Task: estimate the r2SCAN+U+rVV10 result for NaTlMnBr6 in P312, trigonal.
Answer: size of the spin moment per manganese atom with spin-orbit interaction included 4.53 μ_B

Task: estimate the r2SCAN+U result for TaNbVO6 in P-31c.
Answer: size of the spin moment per vanadium atom with spin-orbit interaction included 2.02 μ_B

Q: What does r2SCAN meta-GGA give for Rh2NbSn in I4/mmm?
A: The size of the spin moment per rhodium atom with spin-orbit interaction included is 0.16 μ_B, the size of the spin moment per niobium atom with spin-orbit interaction included is 0.20 μ_B and the total spin moment M_spin with spin–orbit coupling (SOC) is 0.57 μB per formula unit.

Q: What does r2SCAN meta-GGA give for W2CoPt8 in C2/m, monoclinic?
A: The size of the spin moment per cobalt atom with spin-orbit interaction included is 2.20 μ_B and the total spin moment M_spin with spin–orbit coupling (SOC) is 2.28 μB per formula unit.

Q: What does r2SCAN+rVV10 give for FrAuNpTe3 in Cmcm, orthorhombic?
A: The size of the spin moment per neptunium atom with spin-orbit interaction included is 3.18 μ_B.

Task: estimate the r2SCAN meta-GGA result for Ti3Pd2Pt in P4/mmm, tetragonal.
Answer: size of the spin moment per titanium atom with spin-orbit interaction included 0.61 μ_B

Task: estimate the r2SCAN meta-GGA result for HfTi2In in P4/mmm, tetragonal.
Answer: size of the spin moment per titanium atom with spin-orbit interaction included 0.87 μ_B

Q: What does r2SCAN meta-GGA give for Sc2RhPt9 in P4/mmm?
A: The size of the spin moment per rhodium atom with spin-orbit interaction included is 0.87 μ_B and the total spin moment M_spin with spin–orbit coupling (SOC) is 1.98 μB per formula unit.

Task: estimate the r2SCAN meta-GGA result for CmRhIr in Imma, orthorhombic.
Answer: Cm-site μ_spin magnitude (incl. SO coupling) 6.70 μ_B and total spin moment M_spin with spin–orbit coupling (SOC) 6.83 μB per formula unit

Q: What does r2SCAN+rVV10 give for CaEu2I6 in P-31m, trigonal?
A: The size of the spin moment per europium atom with spin-orbit interaction included is 6.91 μ_B and the total spin moment M_spin with spin–orbit coupling (SOC) is 13.96 μB per formula unit.

Q: What does r2SCAN+U+rVV10 give for TlCdCo2Br8 in P-1, triclinic?
A: The size of the spin moment per cobalt atom with spin-orbit interaction included is 2.61 μ_B.

Q: What does r2SCAN meta-GGA give for Hf8CoAu2 in C2/m, monoclinic?
A: The size of the spin moment per cobalt atom with spin-orbit interaction included is 1.65 μ_B.